Calculated properties

formula; space group; functional; energy of mixing ΔE_mix (reference states: Cs₂TaCl₆ and K₂TaCl₆, both in space group Fm-3m) [meV/atom]
ordered Cs₀.₅K₁.₅TaCl₆; P-4m2; PBE; 2.980